{"formula": "germanium (Ge)", "case": "lithium interstitial (Li_i), at the measured lattice, charge +1, atom: Ge with 4 Ge at 2.44 to 2.50 Å and 1 Li at 2.53 Å, 2.5 Å from the defect", "xc": "r²SCAN", "Bader charge of Ge (ground state) [e]": -0.14, "change in the Bader charge of Ge (from the perfect crystal) [e]": -0.14}